First-principles data

Au1 Ca1 [#63]; DFT-r2SCAN; Ca 3d PDOS at EF (states/eV/Ca atom): 0.55; Au 5d PDOS at EF (states/eV/Au atom): 0.046